bulk AlSb (F-43m) in which 3.12% of the antimony sites are occupied by germanium (impurity density 5.4×10²⁰ cm⁻³), periodic doping, neutral charge state, lattice vectors held at pristine r2SCAN+rVV10 values, SOC off / LAK on r²SCAN geometries (remark: not checked against measurements) / Fermi level below the valence band edge (undoped host with as many holes in jellium): 0.180 eV
β-Si₃N₄(101̄0) surface terminated with 4.5 NH₂ and 4.5 NH per nm², band of the scissor of NH2 bonded to Si (the lower in wavenumber of 2 such; one mode per cell) at the reacting site after the step N-H* + Hf(NMe2)4 → N-Hf(NMe2)3* + HNMe2, computational cell 1.3 nm² in area / rev-vdW-DF2 (remark: such values missed their lab check in r2SCAN+rVV10; the product may have lower forms) / harmonic wavenumber: 1515 cm-1
a-In–Ga–Zn–O with cation ratio In:Ga:Zn = 1:1:4, Zn atom (neighbours O at 1.94 and 1.95 Å; H at 1.75 Å; nearest metal Zn at 2.67 Å; 1.56 Å from the defect) at an O vacancy holding one H (charge -1; as H on metal; the missing O was bonded to 1 In and 2 Zn; nearest metals Zn at 1.6 Å, Zn at 1.8 Å, In at 1.8 Å, In at 2.8 Å and Zn at 2.8 Å) / LAK ΔSCF on r²SCAN geometries (remark: not checked against measurements; a learned potential made the glass; metals trap two of the electrons, and in HSE06 such forms are almost never as stable as charge +1; without the cell's charged background, about 0.2 eV higher per unit of positive charge) / core-level Zn 2p binding-energy shift (relative to its element's mean in the defect-free film): 0.37 eV
Al(CH3)3 adsorbed on Al/Cu-terminated θ-CuAl2(101) / rev-vdW-DF2 (remark: some starts fell apart, so it may be short-lived) / shortest bond from adsorbate Al to surface Cu: 2.46 Å / shortest bond from adsorbate Al to surface Al: 2.82 Å / shortest bond from adsorbate C to surface Al: 2.08 Å / longest Al-C bond length within the adsorbate: 2.39 Å
amorphous Ga2O3, Ga atom (bonded to 4 O; 3.41 Å from the defect) at interstitial H (charge -1; as H on metal; nearest metals Ga at 1.6 Å, Ga at 1.9 Å, Ga at 2.9 Å, Ga at 3.0 Å and Ga at 3.4 Å) / HSE06 on r²SCAN geometries (remark: such values missed their lab check; a learned potential made the glass; usually not the lowest form at this charge; includes a lasting rearrangement of the glass) / quadrupole coupling C_Q of ⁷¹Ga: -28.8 MHz
gaseous HfH3, name: hafnium trihydride / PBE0-D3(BJ)//ωB97X-D3(BJ) (remark: a ground state's spin is unsure) / adiabatic electron affinity: 0.51 eV
CdTe (F-43m) with Li on 6.25% of the Cd sites (9.0×10²⁰ cm⁻³), periodic array of neutral dopants, at the undoped r2SCAN+rVV10 lattice / DFT (r2SCAN) (remark: the same calculation in HSE06 missed its lab check) / change from spin-orbit coupling in the optical effective mass (undoped host with as many holes in rigid bands): 15 %
a single Pt adatom at a B step (with a triangular microfacet) of Mg(0001) / transition-state theory on r²SCAN+rVV10 (remark: this method missed its lab check on barriers; the adatom is metastable, as it's lower once it enters or rearranges the surface; the prefactor is assumed, and may be tenfold off) / rate per path of hopping on the terrace (25 °C): 2.4e+08 s⁻¹ / rate per path of hopping on the terrace (100 °C): 1.5e+09 s⁻¹ / rate per path of hopping on the terrace (250 °C): 1.2e+10 s⁻¹ / rate per path of hopping on the terrace (400 °C): 3.6e+10 s⁻¹
densified amorphous SiO2, reaction Si-O + HCl → Si-Cl + H-O of one molecule with one Si-O bond, at one 1.65 Å bond picked for a low transition state, with the attacked Si bonded to 4 O, and the leaving O to 2 Si at an angle of 116° to the bond / PBE0-D3(BJ) on r²SCAN+rVV10 geometries (remark: the glass is a bond-switching model) / calculated gap of the cell at Γ (before the molecule comes): 8.25 eV / calculated gap of the cell at Γ (with the molecule beside it, before it reacts): 7.80 eV / calculated gap of the cell at Γ (at the transition state): 7.50 eV / calculated gap of the cell at Γ (in the product): 7.81 eV
chlorine-terminated m-HfO₂(1̄11) with a Cl surface density of 9.2 nm⁻², ligand transfer Cl* + Hhfac → hfac* + HCl, which hands hfac to a top Hf atom (originally bonded to 4 O and 3 Cl), periodic surface cell, 1.31 nm² in area / HSE06-D3(BJ)//r²SCAN+rVV10 (remark: r2SCAN+rVV10 missed its lab check on barriers; a far lower form of the product probably exists; a lower path may exist; includes the strain of a crowded layer; the saddle may be that of another motion) / reverse barrier (from the adsorbed products): 0.69 eV
(101̄4) surface of NiCl₂ with one extra NiCl₂ unit, reaction Ni* + 2 Cl* + 2 CH3OH(g) → Ni(OCH3)2(g) + 2 HCl(g) at the added Ni atom (originally bonded to 4 Cl), periodic surface cell, 1.44 nm² in area / ωB97M-V//r²SCAN+rVV10 (remark: r2SCAN+rVV10 missed its lab check on which materials etch) / overall reaction energy per atom removed: 3.06 eV
CdSe:Al (wurtzite, P6₃mc) with Al replacing 1.39% of the Cd atoms (2.4×10²⁰ cm⁻³), periodic doping, neutral charge state, lattice vectors held at pristine r2SCAN+rVV10 values, SOC off / TASK on r²SCAN geometries (remark: the same calculation in HSE06 missed its lab check) / calculated change in the band gap on doping (between the host-like band edges): -0.016 eV
amorphous In-Ga-Zn oxide (In:Ga:Zn = 10:1:1), O atom (bonded to 3 In; to 4 In without the defect; 2.51 Å from the defect) at an O vacancy holding two H (charge +2; as one H on metal and a hydroxyl; the missing O was bonded to 2 In and 1 Ga; nearest metals Ga at 1.8 Å, In at 2.0 Å, In at 2.3 Å, In at 3.2 Å and In at 3.5 Å) / DFT (r2SCAN) (remark: not checked against measurements; a learned potential made the glass; without the cell's charged background, about 0.2 eV higher per unit of positive charge; with the core hole its sign may differ) / initial-state O 1s binding-energy shift (relative to its element's mean in the defect-free film): 0.19 eV / initial-state O 1s binding-energy shift (relative to the same atom without the defect): -0.06 eV
bulk CdF2 (space group Fm-3m), etch reaction CdF2(s) + 2 HNMe2(g) → Cd(NMe2)2(g) + 2 HF(g) / RPBE//r²SCAN+rVV10 (remark: only r2SCAN+rVV10 has a lab check's verdict) / overall reaction energy per atom removed: 2.96 eV
In-Zn-O in the amorphous phase (In:Zn at. ratio 1:3), O atom (bonded to 1 In and 3 Zn at 1.96 to 2.18 Å), sample 7, generated by quenching, no defect introduced / LAK on r²SCAN geometries (remark: such values missed their lab check; a learned potential made the glass) / quadrupole coupling C_Q of ¹⁷O: -2.11 MHz
Au(111) surface carrying 13.7 adsorbed fluorine atoms per nm², with no termination before adsorption, reaction 1/2 F2(g) → F(surface), periodic surface cell, 0.87 nm² in area / r²SCAN+rVV10 (remark: this method missed its lab check; a rebuilt layer, which a real surface needn't reach) / mean reaction energy (from zero up to this coverage): -1.78 eV / mean reaction energy (from 10.3 per nm² up to this coverage): -1.67 eV
gaseous BCl(OtBu), name: (tert-butoxo)chloroboron / binary-encounter-Bethe (BEB) theory on G0W0 levels//ωB97X-D3(BJ) (remark: not checked against measurements) / total electron-impact ionization cross section at 10 eV: 0.199 Å² / total electron-impact ionization cross section at 12 eV: 0.463 Å² / total electron-impact ionization cross section at 15 eV: 1.97 Å² / total electron-impact ionization cross section at 20 eV: 5.97 Å² / total electron-impact ionization cross section at 30 eV: 11.9 Å² / total electron-impact ionization cross section at 50 eV: 16.9 Å²
WSi₂ (space group I4/mmm), Sb diffusing by the vacancy mechanism, Si-site substitutional–vacancy pair, vacancy also on the Si site / optB86b-vdW on r²SCAN geometries (remark: not checked against measurements; may not be converged with the cell's size) / solute-vacancy binding energy (positive if they attract): 1.01 eV
reaction Zr(CH3CH(CH2)CH3)Cl3* → Zr(CH3C(CH2)CH3)Cl3* + H* on Al-terminated D023-ZrAl3(110) / harmonic transition-state theory on RPBE//rev-vdW-DF2 (remark: the barrier may be too low, as DFT didn't follow the whole path) / log10 of the forward rate constant in s⁻¹ (200 °C): 9.0 / log10 of the forward rate constant in s⁻¹ (300 °C): 9.7 / log10 of the forward rate constant in s⁻¹ (400 °C): 10.3 / log10 of the backward rate constant in s⁻¹ (300 °C, per site at unit coverages): 10.4
α-GaN, pair made of P incorporated on the N sublattice and F in an interstitial position (P_N–Fᵢ), μ_tot(q = +1) = 0 μB, μ_tot(q = 0) = 1 μB / r²SCAN + one-dimensional multiphonon theory with HSE06 coupling (remark: one charge is never the lowest (negative U); one vibration describes it poorly; other routes probably dominate; such values missed their lab check badly, and real capture can be far faster) / direct multiphonon capture cross-section at 300 K (electron capture at charge +1): 3.3e-17 cm²
clean p(2×2)-reconstructed Si₀.₅Ge₀.₅(100) surface with asymmetric dimers, surface Ge atom (bonded to Si and 2 Ge, and to O of the adsorbate; 0.6 Å below the adsorbate-free surface's top heavy atom) beside intact adsorbed O3, surface coverage 0.82 nm⁻² / r²SCAN on r²SCAN+rVV10 geometries (remark: one random arrangement of the alloy; at best metastable, as a reacted form is lower) / Bader charge of Ge (ground state): 0.43 e / Bader charge of Ge (with the core hole, counting its charge): 0.12 e
C (space group Fd3̄m), pair made of N at a substitutional site and Sn at a substitutional site (N_C–Sn_C), charge 0, spin 1/2, about Cs symmetry, nucleus: N with 2 C at 1.41 Å and 1 Sn at 1.85 Å, part of the defect, 2.01 Å from the atom with the most spin / hybrid DFT (HSE06) / net p spin on the atom (in its PAW sphere): 0.127 electrons
perovskite BiAlO3, stress-free, space group R3c, pseudocubic axes a ≤ b ≤ c, single domain at 0 K and fixed strain / DFT (PBEsol) (remark: not checked against measurements; the cell is polar, so this may be a frozen ferroelectric's response) / permittivity between fields of ±1 MV/cm (along b): 54.5 / polarization induced by 1 MV/cm (along b, in the stiffer sense): 4.36 μC/cm² / energy density stored at 1 MV/cm (along b, in the stiffer sense): 2.12 J/cm³ / polarization induced by 1 MV/cm (along b, in the softer sense): 5.11 μC/cm² / energy density stored at 1 MV/cm (along b, in the softer sense): 2.65 J/cm³
a-In–Ga–Zn–O with cation ratio In:Ga:Zn = 4:1:1, O atom (bonded to 4 In; 2.79 Å from the defect) at an O vacancy (charge 0; the missing O was bonded to 4 In; nearest metals In at 1.6 Å, In at 1.9 Å, In at 2.0 Å, In at 2.7 Å and In at 3.6 Å) / LAK on r²SCAN geometries (remark: such values missed their lab check; a learned potential made the glass) / quadrupole coupling C_Q of ¹⁷O: -2.67 MHz
clean C54-TiSi₂(001) slab, N atom (in C6H18N3Ti; bonded to 2 C and Ti) of reacted TiCp(NMe2)3 (split into C6H18N3Ti (on Si and Ti) and C5H5 (on Ti)), surface coverage 0.64 nm⁻² / PBEsol ΔSCF on r²SCAN+rVV10 geometries (remark: its lab check passed, but had no case like this; the thin slab distorts; the surface is metastable, as it has a lower form; other products may be lower; a charge-transfer final state, so the main line may lie higher) / core-level N 1s binding energy (from the Fermi level, calibrated to one measured line): 398.04 eV
SiH₃CH₃ adsorbed on the CH₂CHCH₂-precovered (3.4 nm⁻²), Co/Si-terminated CoSi(100) surface, slab area 1.17 × 10⁻¹⁴ cm² per cell / r²SCAN+rVV10//rev-vdW-DF2 (remark: the same calculation in rev-vdW-DF2 missed its lab check on clean surfaces; the layer rearranges into a higher form than its reference, and a lower one may exist; the slab's lower magnetic state isn't used) / adsorption energy (negative if bound): -0.91 eV
Ni(PF₃)₄ adsorbed on the CH₃CH(CH₂)CH₃-precovered (1.8 nm⁻²), Al/Ni-terminated NiAl(110) surface, slab area 1.64 × 10⁻¹⁴ cm² per cell / rev-vdW-DF2 (remark: this method missed its lab check on clean surfaces) / adsorption energy (negative if bound): -0.63 eV / change in adsorption energy from the clean surface (positive if weaker): -0.18 eV
near-interface oxygen vacancy in a-La₂O₃/a-HfO₂, 2.3 Å into the amorphous HfO2 from interface 1, total charge +1, reaction: H in the O vacancy → the vacancy + H on a nearby anion / HISS + transition-state theory with a kT/h prefactor (remark: one path at one site in one model; not checked against measurements) / log10 of the zero-point-corrected forward rate per second (at 125 °C): -33.7 / log10 of the zero-point-corrected forward rate per second (at 400 °C): -14.4
TiN(001)–amorphous SiO₂–TiN(001) junction with O added at an areal density of 1.7 nm⁻², Si atom (bonded to 3 O at 1.61 to 1.71 Å and 1 Si at 2.46 Å; 1.5 Å from the defect's centre; 3.0 Å into the amorphous SiO2 from the electrode's outer plane) at an O vacancy (3.9 Å into the amorphous SiO2 from the electrode's outer plane) in a stack / r²SCAN ΔSCF (remark: atoms' shifts narrowly missed their lab check; one small model of the interface; the oxide's binding energies are probably too high) / core-level Si 2p binding energy (from the Fermi level, calibrated to one measured line): 102.51 eV
aqueous cleavage of the Si-O bond of Si(OSi(OH)3)F2-OSi(OH)3 (a cluster model of SiO2) by HF2⁻, with 3 extra explicit water molecules and 1 M etchant, via an associative route / PBE0-D3(BJ)/SMD//B3LYP-D4 (remark: this method missed its lab check) / Gibbs energy of the reactant complex relative to the separated reactants (25 °C): -14.4 kJ/mol / Gibbs energy of the first transition state relative to the separated reactants (Si-F forms, 25 °C): 14.3 kJ/mol / Gibbs energy of the first intermediate relative to the separated reactants (adduct, 25 °C): -5.7 kJ/mol / Gibbs energy of the second transition state relative to the separated reactants (Si-F forms and H transfer, 25 °C): 22.6 kJ/mol / Gibbs energy of the second intermediate relative to the separated reactants (adduct, 25 °C): 2.8 kJ/mol / Gibbs energy of the third intermediate relative to the separated reactants (adduct, 25 °C): -5.1 kJ/mol
rutile SnO2 (space group P42/mnm), Ga on Sn's site next to Nb on Sn's site, charge +1, spin 1/2, about Cs symmetry, nucleus: Sn with 6 O at 2.05 to 2.09 Å, 4.85 Å from the atom with the most spin, mean of 2 alike / r²SCAN on HSE06 geometries / net spin on the atom (in its Voronoi cell): 0.000 electrons
tetragonal polymorph of Hf₀.₅Zr₀.₅O₂ (P42/nmc) with 6.25% of its cation sites taken by La and 6.25% by P, fully relaxed, single Hf₁₄Zr₁₄La₂P₂O₆₄ SQS / HSE06 on r²SCAN+rVV10 geometries (remark: not checked against measurements; the tetragonal cell is distorted, and is tetragonal only on average) / calculated band gap (counting any defect levels): 5.7 eV